Calculated properties

rev-vdW-DF2 run on the reaction Ru(Cp)* → Ru(cyclo[CCHCHCHCH])* + H* on Ru(0001) (remark: this method missed its lab check) finished: forward activation barrier from the adsorbed reactant = 0.96 eV
r²SCAN+rVV10//rev-vdW-DF2 run on reaction C2* → 2 C* on Mo(110) precovered with 10.7 O per nm², 1.12 nm² cell (remark: the same calculation in rev-vdW-DF2 missed its lab check on clean surfaces' barriers; the layer rearranges into a higher form than its reference, and a lower one may exist; the layer has a lower arrangement that the search missed) finished: forward activation barrier from the adsorbed reactant = 0.84 eV